{"formula": "K12(AsO5)(AsO4)3", "sg": "P1", "case": "gap: HSE06", "xc": "the Bethe-Salpeter equation (on r2SCAN's bands)", "BSE binding energy of the lowest singlet exciton [eV]": 2.943, "energy of the first non-dark singlet exciton relative to the lowest singlet [meV]": 512, "singlet–triplet energy gap ΔEST [meV]": 1155.9}